Calculated properties

GaN, Co at the Ga position (Co_Ga), charge +1, spin 5/2, about C3v symmetry, nucleus: Ga with 4 N at 1.93 to 1.98 Å, 3.2 Å from the atom with the most spin, mean of 6 alike by DD-PBE0 on HSE06 geometries -> ⁶⁹Ga nuclear quadrupole coupling eQV_zz/h 13.8 MHz, site spin magnetisation (Voronoi-cell integration) 0.011 electrons